Simulation summary

Q: What does r2SCAN+rVV10 give for BaBiVO5 (Cm)?
A: The density is 6.29 g/cm³, the energy above competing phases is 37 meV/atom and the cohesive energy is 5.52 eV/atom.

Q: What does DFT-r2SCAN give for Ni6GeSb (Fm-3m)?
A: The volume is 11.9 Å³/atom.

Task: estimate the DFT-r2SCAN result for NiGa3O3 (C2/m).
Answer: energy of formation -1.51 eV/atom

Task: estimate the r2SCAN+rVV10 result for Co3Sn3As4 (P2_1/c).
Answer: energy of formation -0.10 eV/atom

Task: estimate the PBEsol+DMFT at 600 K with a fixed double counting result for Ni2Pd2Au (I4/mmm) (double counting: fixed, kelvin: 600).
Answer: magnetic ions' share of the states at the poorer edge of the gap by DMFT, taken as 0 if there is no gap or a wide band sets it 0.00 %

Q: What does DFT-r2SCAN give for LaCo14B2 (I4/mmm) (remark: the magnetic order is undecided)?
A: The largest atomic moment is 2.01 μB, the magnetisation is 0.00 T, the size of the spin polarisation at Fermi level is 0.00 % and the lead of parallel spins over the best other order is -2 meV per magnetic atom.

Task: estimate the DFT-r2SCAN result for Fe2IrPt2 (I4/mmm).
Answer: density 16.50 g/cm³, energy above competing phases 26 meV/atom, cohesive energy 5.81 eV/atom and states at Fermi level 0.52 per eV per atom

Q: What does DFT-r2SCAN give for Sr3Ca2O5 (P4/nmm)?
A: The energy of formation is -3.04 eV/atom.

Task: estimate the DFT-r2SCAN result for V2AuGe (I4/mmm).
Answer: volume 15.1 Å³/atom

Q: What does DFT-r2SCAN give for ThCoC (P4_2/mmc)?
A: The volume is 16.6 Å³/atom.

Q: What does DFT-r2SCAN give for LaVAl2 (R-3m) (non-spin-polarized)?
A: The volume is 20.2 Å³/atom.

Task: estimate the PET-MAD, harmonic, on a structure that the potential relaxed and DFT didn't result for Ag2HfGeO5 (Pnma).
Answer: lowest optical phonon at Γ (negative if imaginary) by a learned potential 28 cm⁻¹, highest phonon at Γ without the LO shift by a learned potential 761 cm⁻¹, lowest phonon among the waves that double the cell (negative if imaginary) by a learned potential 17 cm⁻¹, most imaginary phonon (negative, or 0 if there is none) by a learned potential 0 cm⁻¹, top of the phonon spectrum by a learned potential 761 cm⁻¹ and mean phonon frequency by a learned potential 341 cm⁻¹

Task: estimate the DFT-r2SCAN result for the (110) surface of TaWO4 (I41md).
Answer: surface energy 1.47 J/m2

Q: What does r2SCAN+U give for YTi3O6 (Ia-3)?
A: The calculated band gap is 1.31 eV.

Q: What does DFT-PBEsol give for Y2MgCo5Ni4 (R3m) (remark: the magnetic order is undecided)?
A: The net moment is 0.00 μB/atom.

Q: What does DFT-r2SCAN give for Ta5N3 (P31m)?
A: The density is 15.47 g/cm³, the energy above competing phases is 89 meV/atom, the cohesive energy is 7.80 eV/atom and the states at Fermi level is 0.28 per eV per atom.

Task: estimate the r2SCAN+rVV10 result for the (010) surface of Bi2FeMoO7 (Cc).
Answer: surface energy 0.92 J/m2

Q: What does DFT-PBEsol give for Ti5Fe2GeC5 (P4/mmm)?
A: The bulk modulus is 232 GPa.

Task: estimate the DFT-r2SCAN result for NaCaGd2Y3O5Br2Cl4 (Cm).
Answer: density 4.28 g/cm³, energy above competing phases 54 meV/atom and cohesive energy 5.53 eV/atom

Q: What does DFT-HSE06 give for BaLaNiRuO6 (R3)?
A: The calculated band gap is 2.70 eV.

Task: estimate the DFT-r2SCAN result for Eu3Hf3Sb4 (R-3m).
Answer: density 8.31 g/cm³, energy above competing phases 275 meV/atom, cohesive energy 4.25 eV/atom and states at Fermi level 1.07 per eV per atom

Task: estimate the r2SCAN+rVV10 result for NiAuSn2Bi4 (Aea2).
Answer: net moment 0.00 μB/atom

Q: What does DFT-r2SCAN give for Fe3Au (Pm-3n)?
A: The net moment is 2.25 μB/atom.

Q: What does r2SCAN+U give for Ni5SnO4(BO3)2 (P2_1/c)?
A: The largest atomic moment is 1.70 μB, the magnetisation is 0.00 T and the lead of parallel spins over the best other order is -26 meV per magnetic atom.